First-principles data

According to DFT (LDA), the θ-Al2O3 (001) surface (C2/m, No. 12) (d_slab = 10.9 Å) (remark: doubtful: it includes the strain energy of another functional's geometry) has a surface energy of 1.87 J/m². When Al2O3 (phase not stated) is measured, the mean surface energy is 0.905 J/m² (face).

At the PBEsol+D3 level, the (111) surface of antifluorite Li2Se (Fm-3m) (10.3 Å film) shows a surface energy of 0.59 J/m².

At the PET-OMat-S (machine-learned potential) level, the α-Hf (0001) surface (d_slab = 12.6 Å) shows a surface energy of 1.84 J/m².

According to optB88-vdW, the InScN2 (11-20) surface (P3m1, No. 156) (d_slab = 3.5 Å) (remark: doubtful: it includes the strain energy of another functional's geometry) has a surface energy of 1.55 J/m².

According to DFT-PBE, the PtIrO4 (100) surface (Cmmm, No. 65) (d_slab = 6.4 Å) has a surface energy of 0.74 J/m².

According to PET-MAD-S 1.6 (machine-learned potential), the matlockite-type PbFBr (100) surface (d_slab = 4.1 Å) has a surface energy of 0.21 J/m².

At the DFT (LDA) level, the (11-20) surface of ilmenite NaSbO3 (R-3) (8.0 Å film) (remark: doubtful: it includes the strain energy of another functional's geometry) shows a surface energy of 1.32 J/m².

At the MACE-MPA-0 (machine-learned potential) level, the NiCoSi4 (101) surface (P4/mmm, No. 123) (d_slab = 9.2 Å) shows a surface energy of 1.33 J/m².

According to SevenNet-l3i5 (machine-learned potential), the (11-20) surface of Nb3VN4 (P-6m2) (4.4 Å film) has a surface energy of 1.56 J/m².

At the DFT-PBE level, the (0001) surface of V2Mn (P-3m1) (7.8 Å film) (remark: doubtful) shows a surface energy of 2.79 J/m².

According to DFT (LDA), the monoclinic NaOH (010) surface (P21/m, No. 11) (d_slab = 6.7 Å) (remark: doubtful: it includes the strain energy of another functional's geometry) has a surface energy of 0.48 J/m².

At the vdW-DF-C09 level, the ZnSiAsBi (11-20) surface (R3m, No. 160) (d_slab = 4.2 Å) (remark: doubtful: it includes the strain energy of another functional's geometry) shows a surface energy of 0.63 J/m².

At the PET-OMat-S (machine-learned potential) level, the Al5P3As2 (100) surface (Imm2, No. 44) (d_slab = 5.9 Å) shows a surface energy of 0.85 J/m².

According to RPBE, the AlIn2P2As (100) surface (Imm2, No. 44) (d_slab = 8.3 Å) (remark: doubtful: it includes the strain energy of another functional's geometry) has a surface energy of 0.50 J/m².

At the DFT-PBE level, the NbTiCN (11-20) surface (R3m, No. 160) (d_slab = 9.2 Å) (remark: doubtful: it includes the strain energy of another functional's geometry) shows a surface energy of 2.76 J/m².

At the DFT (LDA) level, the Zr2CN (110) surface (P4/mmm, No. 123) (d_slab = 9.2 Å) (remark: doubtful: it includes the strain energy of another functional's geometry) shows a surface energy of 1.77 J/m².